Simulation summary

O-covered Mo(110) (0.50 ML, threefold sites, 2×1), F atom (bonded to Si; F-Si 1.57 Å; one of 2 alike) of intact adsorbed SiF4, coverage 0.89 × 10¹⁴ cm⁻² by r2SCAN+rVV10 (remark: partly dissociated, with a bond stretched by over 18%; at best metastable, as a reacted form is lower) -> height h above the top non-H atom of the adsorbate-free slab 2.7 Å
bare, unpassivated (0001) surface of the α polymorph of Al2O3, Cl atom (bonded to Zr, and to Al of the surface; Cl-Zr 2.62 Å, Cl-surface Al 2.27 Å; one of 2 alike) of intact adsorbed ZrCl4, coverage 0.73 × 10¹⁴ cm⁻² by r2SCAN+rVV10 -> height h above the top non-H atom of the adsorbate-free slab 2.4 Å